Calculated properties

crystal	system	theory	remark	I$_{IR}$ per cell (E ⊥ surface) [km/mol]
Q³ α-cristobalite SiO$_2$(101) surface (4.9 SiOH nm⁻²)	band of the bend of CH bonded to two C and Hf (the 2nd highest in wavenumber of 6 such; one mode per cell) at the reacting site after the step O-H* + HfCp(NMe2)3 → O-Hf(C5H5)(NMe2)2* + HNMe2, 1.6 nm² supercell	rev-vdW-DF2	not checked against measurements; the product may have lower forms	0.0